- rhombohedral perovskite LaAlO3, Fe substituting for Al, total magnetic moment 4 μB for q = +1 and 5 μB for q = 0: HSE06 transition level above valence band (+1/0) 0.97 eV, transition level below conduction band (+1/0) 4.49 eV
- 4H-SiC, defect pair of vanadium substituting for Si and the H interstitial, most stable geometry for each charge state: DD-r²SCAN (remark: not checked against measurements) transition level above valence band (+1/0) 1.35 eV, pressure coefficient of the transition level's height above the valence band (+1/0) 5 meV/GPa, pressure coefficient of the transition level's depth below the conduction band (+1/0) -2 meV/GPa
- YAG (Y3Al5O12) in Ia-3d, Co on Y's site: DD-RSH-CAM (remark: less sure for a partly filled d or f shell; the host's gap may be too wide; this method missed its lab check) transition level above valence band (+1/0) 2.17 eV, transition level below conduction band (+1/0) 5.91 eV, transition level above valence band (0/-1) 2.76 eV, transition level below conduction band (0/-1) 5.32 eV
- GaN, defect pair of Ca substituting for Ga and the Ga vacancy, total magnetic moment 2 μB for q = +2 and 1 μB for q = +1: HSE06 (remark: the same atoms are lower as another defect) transition level above valence band (+2/+1) 0.41 eV, transition level below conduction band (+2/+1) 2.80 eV
- ferroelectric LiNbO3, Sn substituting for Nb: HSE06 (remark: the host's gap is unsure; not checked against measurements) transition level above valence band (+1/-1) 1.28 eV, transition level below conduction band (+1/-1) 3.85 eV
- Dy2O3 in Ia-3, Re on Dy's site, on the 8a site with 6 O neighbours at a mean 2.28 Å: HSE06 (remark: spin-orbit coupling matters here, and is left out; less sure for a partly filled d or f shell; the host's gap may be too narrow) transition level above valence band (+1/0) 4.57 eV, transition level below conduction band (+1/0) 0.89 eV
- Ir atom dissolved interstitially in amorphous Si4O5N2, most stable site in each amorphous cell, cell-averaged: PBEsol on r²SCAN geometries (remark: not checked against measurements; a learned potential made the glass; inside a band) transition level above valence band (+3/+2) -0.81 eV
- cubic ordered In0.25Al0.75As in P-43m, Co interstitial, alloy with an ordered atomic arrangement: r²SCAN with HSE06 band edges (remark: a lower state may be missing; less sure for a partly filled d or f shell) transition level above valence band (+1/0) 1.60 eV, transition level below conduction band (+1/0) 0.55 eV, transition level above valence band (0/-1) 2.00 eV, transition level below conduction band (0/-1) 0.15 eV
- CuAu-ordered GaAlAs2 in P-4m2, Rh on Al's site, an ordered alloy: r²SCAN with HSE06 band edges (remark: less sure for a partly filled d or f shell; a charge may not be stable) transition level above valence band (+2/+1) 0.25 eV, transition level below conduction band (+2/+1) 1.60 eV, transition level above valence band (-1/-2) 1.79 eV, transition level below conduction band (-1/-2) 0.06 eV
- hafnon (HfSiO4), Zn substituting for Hf, net magnetization 0 μB (q = 0), 1 μB (q = -1), metastable geometry for q = -1: r²SCAN (remark: the spin is unsure; one charge is never the lowest (negative U); less sure for a partly filled level; this method missed its lab check) transition level above valence band (0/-1) 0.07 eV, transition level below conduction band (0/-1) 5.92 eV
- Ge4Se3S in P-1, interstitial Mg, an ordered alloy: DD-RSH-CAM (remark: a lower state may be missing; the guest may have taken a host atom's site; this method missed its lab check) transition level above valence band (+2/0) 0.83 eV, transition level below conduction band (+2/0) 0.58 eV
- tetragonal HfO2, Rh substituting for Hf: r²SCAN with HSE06 band edges (remark: less sure for a partly filled d or f shell; a charge may not be stable; the host's gap may be too narrow) transition level above valence band (+4/+3) 1.31 eV, transition level below conduction band (+4/+3) 5.06 eV, transition level above valence band (+3/+2) 1.32 eV, transition level below conduction band (+3/+2) 5.05 eV, transition level above valence band (+2/+1) 1.50 eV, transition level below conduction band (+2/+1) 4.87 eV
- orthorhombic ordered Mg0.5Zn0.5O in Pmc21, Rh substituting for Mg, alloy with an ordered atomic arrangement: DD-RSH-CAM (remark: less sure for a partly filled d or f shell; the host's gap may be too wide) transition level above valence band (0/-1) 5.60 eV, transition level below conduction band (0/-1) 0.13 eV
- α-AlF3 in R-3c, Se substituting for F: DD-RSH-CAM (remark: an unsure finite-size correction; the carriers may be the host's own; a charge may not be stable; the host's gap may be too wide; this method missed its lab check) transition level above valence band (+5/+4) 3.79 eV, transition level below conduction band (+5/+4) 11.73 eV
- Sn substitution at W paired with a neighbouring H adatom, free-standing 2D 2H-WS2: r²SCAN+rVV10+SOC (remark: the same atoms are lower as another defect; such values missed their lab check) transition level above valence band (+1/0) -0.01 eV, transition level below conduction band (+1/0) 1.72 eV, transition level relative to the vacuum level (+1/0) -5.73 eV, transition level above valence band (0/-1) 0.83 eV, transition level below conduction band (0/-1) 0.88 eV, transition level relative to the vacuum level (0/-1) -4.89 eV
- an extra Mo atom in amorphous As2Se3, mean over cells' lowest sites: DD-PBE0 on r²SCAN geometries (remark: not checked against measurements; a learned potential made the glass; the guest binds to a flaw of the glass in some cells) transition level above valence band (+2/+1) 0.58 eV, transition level above valence band (+1/0) 0.98 eV
- cubic ordered In0.25Al0.75P in P-43m, Sb substituting for Al, alloy with an ordered atomic arrangement: G0W0@r²SCAN + r²SCAN relaxation energies (remark: a charge may not be stable; the host's gap may be too narrow; not converged with the cell's size; not checked against measurements) transition level above valence band (0/-1) 2.55 eV
- InGaZnO4 in P2/m, Al on Ga's site next to a vacancy of Zn, with its cations ordered, net spin 0 μB at charge 0 and 1 μB at charge -1, in a metastable form at charge 0: HISS (remark: one charge is never the lowest (negative U); may be a broken-symmetry spin state; this method missed its lab check) transition level above valence band (0/-1) 1.34 eV, transition level below conduction band (0/-1) 2.70 eV
- bixbyite Y2O3, defect pair of Ca substituting for Y and Hf substituting for Y, most stable geometry for each charge state: r²SCAN (remark: not checked against measurements) transition level above valence band (0/-1) 4.61 eV, pressure coefficient of the transition level's height above the valence band (0/-1) 20 meV/GPa, pressure coefficient of the transition level's depth below the conduction band (0/-1) 7 meV/GPa
- tetragonal perovskite BaTiO3, Al substituting for Ti: HSE06 (remark: the perfect host is probably unstable at 0 K; the host's gap is unsure; not checked against measurements) transition level above valence band (+1/-1) 0.71 eV, transition level below conduction band (+1/-1) 2.64 eV
- rutile SnO2, O vacancy, total magnetic moment 1 μB for q = +1 and 0 μB for q = 0: r²SCAN (remark: this method missed its lab check) transition level above valence band (+1/0) 1.53 eV, transition level below conduction band (+1/0) 0.25 eV
- cubic BAs, Er substituting for B: DD-RSH-CAM (remark: not converged with the cell's size; 4f levels left out) transition level above valence band (+1/0) 0.64 eV, transition level below conduction band (+1/0) 1.15 eV
- alpha-quartz GeO2, Ce substituting for Ge: r²SCAN with HSE06 band edges (remark: less sure for a partly filled d or f shell; the host's gap may be too narrow; not checked against measurements) transition level above valence band (0/-1) 4.85 eV, transition level below conduction band (0/-1) 0.64 eV
- amorphous indium gallium zinc oxide (In:Ga:Zn = 3:1:2 in atomic ratio) with interstitial oxygen, site hosting a peroxide anion at net defect charge 0, cation–O distances 1.99 Å (Zn), 2.29 and 2.36 Å (both In) for one atom, 2.15 and 2.48 Å (both In) for the other: r²SCAN (remark: a learned potential made the glass; not checked against measurements, and a related check on crystals missed; one site in one model) transition level above valence band (0/-2) 0.50 eV
- Ge, defect pair of a substitutional Ga dopant and a substitutional S dopant, total magnetic moment 0 μB for q = +1 and 1 μB for q = 0: HISS (remark: this method missed its lab check) transition level above valence band (+1/0) 0.82 eV, transition level below conduction band (+1/0) 0.24 eV
- an extra Co atom in amorphous Ga2O3, mean over cells' lowest sites: r²SCAN (remark: not checked against measurements; a learned potential made the glass) transition level above valence band (+3/+2) 0.62 eV
- InSb, Li substituting for In: DD-RSH-CAM + a hydrogenic model with r²SCAN's band mass (remark: an unsure finite-size correction; spin-orbit coupling matters here, and is left out; this method missed its lab check) transition level above valence band (0/-1) 0.02 eV, transition level below conduction band (0/-1) 0.42 eV, transition level above valence band (-1/-2) 0.07 eV, transition level below conduction band (-1/-2) 0.37 eV
- interstitial Rh in organosilicate glass (SiCOH) with CH2 making up a quarter of the inter-silicon bridges, most stable site in each amorphous cell, cell-averaged: HSE06 on r²SCAN geometries (remark: not checked against measurements; the glass is a bond-switching model; inside a band) transition level above valence band (+3/+2) -0.64 eV
- GaP, defect pair of Si substituting for Ga and Si substituting for Ga, most stable geometry for each charge state: DD-r²SCAN (remark: the pair may not be bound; not checked against measurements) transition level above valence band (+2/+1) 1.70 eV, pressure coefficient of the transition level's height above the valence band (+2/+1) -7 meV/GPa, pressure coefficient of the transition level's depth below the conduction band (+2/+1) -11 meV/GPa
- m-ZrO2, Pt substituting for Zr, net magnetization 1 μB (q = -1), 0 μB (q = -2), metastable geometry for q = -1: DD-r²SCAN (remark: one charge is never the lowest (negative U)) transition level above valence band (-1/-2) 2.67 eV, transition level below conduction band (-1/-2) 3.34 eV
- CuAu-type In0.5Ga0.5As, Pd substituting for Ga, total magnetic moment 1 μB for q = 0 and 0 μB for q = -1: HISS (remark: this method missed its lab check) transition level above valence band (0/-1) 0.44 eV, transition level below conduction band (0/-1) 0.51 eV
- alpha-quartz SiO2 in P3221, P on Si's site next to interstitial O, net spin 0 μB at charge +1 and 1 μB at charge 0, in a metastable form at charge 0: HISS (remark: this method missed its lab check) transition level above valence band (+1/0) 3.47 eV, transition level below conduction band (+1/0) 5.51 eV